First-principles data

Compound  System  Method  Remark  Result
polar orthorhombic ZrO2 (space group 29) with a cation-site Ti fraction of 6.25%  in-plane lattice fixed to the polar phase's (001) plane at +3% biaxial strain, most stable orientation of this phase, one Zr30Ti2O64 special quasirandom structure  HSE06 on r2SCAN+rVV10 geometries  not checked against measurements  highest filled level relative to the polar Pca21 film's (aligned at the anions) -0.01 eV; lowest empty level relative to the polar Pca21 film's (aligned at the anions) 0.04 eV
amorphous phase of In-Ga-Zn-O with 10:1:1 cation stoichiometry  In atom (bonded to 4 O at 2.05 to 2.15 Å), melt-quench model no. 3, without defects  LAK on r2SCAN geometries  such values missed their lab check, which had only other elements; a learned potential made the glass  quadrupole coupling C_Q of ¹¹⁵In 188 MHz
chlorinated α-Al2O3(0001), with 5.1 terminal Cl and 5.1 bridging OH per nm²  etch step *AlCl + *OH + HCl(g) → *AlCl-Cl + H2O(g) (HCl turning OH into H2O), surface area of 1.37 nm² per cell  rev-vdW-DF2//r2SCAN+rVV10  not checked against measurements; includes a rearrangement after desorption; the product is barely a minimum  desorption energy of the gaseous product -0.06 eV
gaseous RuHCl  name: chlorohydridoruthenium  binary-encounter-Bethe (BEB) theory on Hartree-Fock orbitals with an ωB97M-V threshold  not checked against measurements; Hartree-Fock's electronic state may differ from DFT's; a ground state's spin is unsure  total electron-impact ionization cross section at 10 eV 0.00254 Å²; total electron-impact ionization cross section at 12 eV 0.219 Å²; total electron-impact ionization cross section at 15 eV 1.42 Å²; total electron-impact ionization cross section at 20 eV 3.45 Å²; total electron-impact ionization cross section at 30 eV 6.02 Å²; total electron-impact ionization cross section at 50 eV 7.95 Å²
second intermediate in the aqueous cleavage of the Si-C bond of Si(OSiH3)(OH)2-CH3 (a cluster model of a low-k organosilicate) by water  3 further explicit waters, in pure water, associative path; at this point: adduct  B3LYP-D4/C-PCM  -  Si-C distance (bond to the leaving group) 1.866 Å
clean tungsten (110) surface  reaction SiMe3* → SiMe2* + Me* (further dissociation; following SiMe3(NMe2) → SiMe3* + NMe2*; the grafted Si is bonded to three W of the surface), A = 1.13 nm² per surface cell  RPBE//r2SCAN+rVV10  not checked against measurements  activation barrier 0.49 eV; reverse barrier 0.37 eV
gas-phase dissociation GeMe(OH)2⁻ → Ge(OH)2 + CH3⁻  -  ωB97M-V//ωB97X-D3(BJ)  not checked against measurements  dissociation energy at 0 K 2.76 eV
TiN(111), with a full layer of NH in the places of the next N versus amorphous HfO2 with 6.7 OH per nm²  initial uptake of MoO2Cl2 after the inhibitor butanethiol (100 Pa; a layer with a one-molecule gap in each cell wherever it stays), precursor at 10 Pa  transition-state theory on optB88-vdW//r2SCAN+rVV10 (no better than guessing on published processes)  r2SCAN+rVV10 missed its lab check on sticking probabilities; first steps on ideal surfaces, not a film's selectivity; one patch of a glass that a learned potential made; the limits are for a further step that takes 1 s or no time; this approach missed its lab check on selectivity  lower limit of log10 of the uptake rate on NH-covered TiN over that on HfO2 (250 °C) -6.2; upper limit of log10 of the uptake rate on NH-covered TiN over that on HfO2 (250 °C) -2.2
rhombohedral AlF3  Be-on-Al substitution (BeAl)  r2SCAN with HSE06 band edges + a polaron self-interaction correction  such peaks were too low in GaN; this method missed its lab check on levels  emission peak if radiative (electron capture at charge 0) 4.66 eV
the reaction Rh(cod)(Cp)* → Rh(cyclo[CCHCHCHCH])(cod)* + H* on Rh(111) precovered with 5.1 O per nm²  1.57 nm² cell, cod: 1,5-cyclooctadiene  harmonic transition-state theory on rev-vdW-DF2  this method missed its lab check on clean surfaces' barriers; the barrier may be too high, as the path starts above the reactants' lowest state; may be too fast, as any rise to the separated fragments isn't counted  log10 of the forward rate constant in s⁻¹ (200 °C) 8.1; log10 of the forward rate constant in s⁻¹ (300 °C) 9.0; log10 of the forward rate constant in s⁻¹ (400 °C) 9.6
gas-phase dissociation SiH2Et → SiH2 + C2H5  -  r2SCAN-D4//ωB97X-D3(BJ)  not checked against measurements  bond dissociation energy at 0 K 2.71 eV
the gas-phase ion-pair formation e⁻ + SiMe3(vinyl) → SiMe3⁺ + C2H3⁻ + e⁻  -  CCSD(T)//ωB97X-D3(BJ)  not checked against measurements  thermochemical threshold energy at 0 K 9.89 eV
gaseous SiEtF2  name: ethyldifluorosilicon  PBE0-D3(BJ)//ωB97X-D3(BJ)  not checked against measurements  vertical ionization energy 8.74 eV; adiabatic ionization energy 7.57 eV; vertical electron affinity 0.82 eV; anion vertical detachment energy 2.04 eV
a (100) superlattice of rutile TiO2 and SnO2  3 and 1 cation planes in turn, stress-free, space group P2/m, the ideal rutile cell's axes, single domain at 0 K and fixed strain  LDA  the same calculation in r2SCAN+rVV10 missed its lab check; functionals disagree on whether it's polar; undoped rutile TiO2 comes out much too soft  mean static permittivity 700; static permittivity normal to the layers 40.8; static permittivity along a 40.8; static permittivity along b 64.0; static permittivity along c 1980
Sc-doped wurtzite GaN with Sc on 37.5% of cation sites  stress-free, Ga30Sc18N48 SQS supercell, one configuration  r2SCAN+rVV10  not checked against measurements  static permittivity perpendicular to c (at fixed strain) 10.75; static permittivity along c (at fixed strain) 13.47
O3 adsorbed on amorphous SiO2 (F: 4.1 nm⁻²)  0.69 intact molecules per nm²  HSE06-D3//r2SCAN+rVV10  not checked against measurements; one small patch, and a learned potential made the glass; the surface is metastable, as it has a lower form  adsorption energy (negative if bound) -0.25 eV